DFT results

Task: estimate the r2SCAN meta-GGA result for a freestanding sheet of S4TaW.
Answer: DOS near EF (about ±0.4 eV) 0.364 states/eV per atom

Task: estimate the rSCAN result for the neutral barium vacancy in Al4Ba (No. 139) (supercell size: 45 atoms).
Answer: DOS near EF (about ±0.4 eV) 0.262 states/eV per atom

Q: What does RPBE give for a gold substitutional on nickel in hexagonal NiS (with 16.7% gold)?
A: The DOS near EF (about ±0.4 eV) is 0.787 states/eV per atom.

Q: What does DFT-LDA give for Zn substituting for In in Ti2InN (P63/mmc) (1 in 8)?
A: The DOS near EF (about ±0.4 eV) is 0.497 states/eV per atom.

Q: What does DFT-LDA give for a neutral Si-on-Ge antisite (next to 3 C and 1 Si) in Ge2SiC (P3m1) (36-atom cell)?
A: The DOS near EF (about ±0.4 eV) is 0.149 states/eV per atom.

Task: estimate the r2SCAN meta-GGA result for a tungsten substitutional on titanium in Si4TaTi (No. 5) (substitution level 1/5).
Answer: DOS near EF (about ±0.4 eV) 0.385 states/eV per atom

Q: What does LAK give for lacunar spinel GaNb4Se8 (remark: doubtful)?
A: The DOS near EF (about ±0.4 eV) is 0.470 states/eV per atom.

Q: What does r2SCAN meta-GGA give for neutral antisite tungsten on the silicon sublattice (3-fold site) in RuSiW (No. 157) (supercell size: 27 atoms) (remark: doubtful: the average over energy may be far from the value at the Fermi level itself, and can even change the other way)?
A: The DOS near EF (about ±0.4 eV) is 0.717 states/eV per atom.